hybrid DFT (HSE06) run on In2Al6AsSb7 [P3m1], Ge at the In position (next to 3 As and 1 Sb), site fraction 1/6 finished: theoretical widest gap in the density of states around E_F = 0.270 eV, theoretical gap between the highest occupied and lowest unoccupied levels = 0.000 eV
r²SCAN+D3(BJ) run on AgCuGa2Te2Se2 [C2] finished: volume = 25.6 A^3/atom
HISS run on Ta2WMn (110) surface [Fm-3m], thickness t = 6.6 Å finished: theoretical bandgap = 0.00 eV
optB86b-vdW run on ScHfRhCo (110) surface [F-43m], thickness t = 6.7 Å finished: workfunction = 4.19 eV
DFT (PBEsol) run on LaLuO3 (lanthanum lutetium oxide) [P63/mmc], (11-20) surface, thickness t = 5.7 Å finished: surface energy σ = 1.16 J/m2
WC run on NbGaF6, (001) film, about 13 Å thick (on the ordered crystal's own axes), with Br for the outermost F finished: EA = 4.27 eV
DFT (r2SCAN) run on Pd8Si2P [C2/m], (110) surface, 7.7 Å film finished: workfunction = 4.49 eV
hybrid DFT (HSE06) run on HfZrSn (10-10) surface [P-62m], thickness t = 6.7 Å finished: workfunction = 3.93 eV